1. TiHfS4 [P21/m], neutral vacancy on the S sublattice (next to 3 Ti), 36-site supercell: HSE06+D3(BJ) (remark: doubtful: the moment doesn't fit the electron count, so bands are partly filled on this k-mesh) computed largest energy gap near the Fermi level 0.691 eV, computed highest occupied to lowest unoccupied eigenvalue gap 0.000 eV, total magnetic moment per cell 0.733 μ_B, maximum local spin moment 0.604 μ_B
2. Zn2IrTi [F-43m], (110) surface plane, 10.8 Å thin film: r²SCAN (remark: doubtful: the cell's symmetry or starting geometry may have kept it from a lower structure) average DOS within approximately ±0.2 eV of the Fermi level 0.664 states/eV per atom
3. NaLiO2 [P63/mmc]: SevenNet-0 (machine-learned potential) mean atomic volume 10.7 Å³/atom
4. Rb8SeSTe2 [P2/m]: GGA-PBEsol (remark: doubtful) harmonic average of the effective mass of holes over crystal directions 2.390 m₀
5. Mg4Rh2Ag3 [P-3m1]: optB86b-vdW computed energy gap 0.00 eV
6. Pb3Se2Te [P-3m1]: GGA-PBEsol computed largest energy gap near the Fermi level 0.336 eV, computed highest occupied to lowest unoccupied eigenvalue gap 0.336 eV
7. SrBaSe2O6 [R-3]: HSE06 lattice constant a 5.860 Å, length of lattice vector c 18.29 Å
8. WSi3O8 [C222]: r²SCAN computed energy gap 0.00 eV
9. TiZnBaSe4 [P4/nbm], (100) surface plane, 16.3 Å thin film: PET-OMat-S (machine-learned potential) surface energy per unit area 0.15 J m⁻²
10. AlCu4Ni2 [R3m], (11-20) surface plane, 3.8 Å thin film: r²SCAN average DOS within approximately ±0.2 eV of the Fermi level 0.569 states/eV per atom, maximum local spin moment 0.772 μ_B
11. Ga3InN2As2 [Pm]: GGA-PBEsol average DOS within approximately ±0.4 eV of the Fermi level 0.110 states/eV per atom
12. MgC2 [P42/mnm], Ge-for-Mg substitution, 1/16 substitution: SCAN+rVV10 (remark: doubtful: it includes the strain energy of another functional's geometry) substitution energy 4.55 eV
13. Ti6TaIn5 [Cmmm], (010) surface, 19.7 Å film: vdW-DF2 work function 4.09 eV
14. Pt11Al5 [P2/m]: MS0 average DOS within approximately ±0.4 eV of the Fermi level 0.326 states/eV per atom
15. BN [F-43m], neutral interstitial F atom, 54-site supercell: r²SCAN (remark: doubtful) maximum local spin moment 0.568 μ_B
16. Pt3Y8PSe4 [R-3m]: HSE06 average DOS within approximately ±0.4 eV of the Fermi level 0.530 states/eV per atom